Simulation summary

r²SCAN run on K2HI2O6Cl (Pca2_1) finished: formation energy = -1.01 eV/atom
r²SCAN run on Y3CS2 (Immm) finished: volume = 19.8 Å³/atom
r²SCAN run on AlCa3Li2 (P-3m1) finished: permittivity at 633 nm (ε1) = -3.5, permittivity at 633 nm (ε2) = 6.5
r²SCAN run on PdSrO3 (Cmcm) finished: electron effective mass = 1.60 m_e
r²SCAN run on TiFeNiGa (F-43m) finished: bulk modulus = 168 GPa
r²SCAN run on LaAgAu (P-6m2) finished: colour CIELAB (L*) = 80, colour CIELAB (a*) = 1, colour CIELAB (b*) = 4, colour CIELAB (C*) = 4
r2SCAN+U run on UK2I4Br2 (C2/m) finished: electron density of states mass = 13 m_e, effective density of conduction states at 300 K = 1.2e+21 per cm³, distance to the next conduction band of its spin = 0.00 eV, hole mass = 4.8 m_e, hole density of states mass = 3.9 m_e, effective density of valence states at 300 K = 2e+20 per cm³
r²SCAN run on SrPt2AlSn (P21/m) finished: resistivity times mean free path along worst axis = 20.7 ×10⁻¹⁶ Ω m²